{"compound": "HCOO adsorbed on Rh(111) precovered with 1.9 acac per nm²", "system": "1.57 nm² cell, acac: acetylacetonate", "method": "r2SCAN+rVV10//rev-vdW-DF2", "remark": "the same calculation in rev-vdW-DF2 missed its lab check on clean surfaces; the slab's lower magnetic state isn't used; the clean surface's cell may differ in width", "change in adsorption energy from the clean surface (positive if weaker) [eV]": -0.11}
{"compound": "BH3 adsorbed on Ir(211) precovered with 12.8 F per nm²", "system": "1.09 nm² cell", "method": "rev-vdW-DF2", "remark": "this method missed its lab check on clean surfaces; the layer rearranges into a higher form than its reference, and a lower one may exist; an adsorbed state may be short-lived", "change in adsorption energy from the clean surface (positive if weaker) [eV]": 0.41}
{"compound": "Ru(CH2CHCHCH2)(PhEt) adsorbed on Ru(0001) precovered with 7.5 NH per nm²", "system": "1.59 nm² cell, PhEt: ethylbenzene", "method": "r2SCAN+rVV10//rev-vdW-DF2", "remark": "the same calculation in rev-vdW-DF2 missed its lab check on clean surfaces; an adsorbate's ring lies on the surface, and has nearly left its metal; a bond is so stretched that an adsorbate may be little more than its pieces; the layer has a lower arrangement that the search missed", "change in adsorption energy from the clean surface (positive if weaker) [eV]": 1.92}
{"compound": "adsorbed HI on Mo(110) with preadsorbed CH2CHCH2 at 2.7 per nm²", "system": "1.12 nm² of surface per periodic cell", "method": "rev-vdW-DF2", "remark": "this method missed its lab check on clean surfaces; an adsorbed state may be short-lived", "change in adsorption energy from the clean surface (positive if weaker) [eV]": 0.11}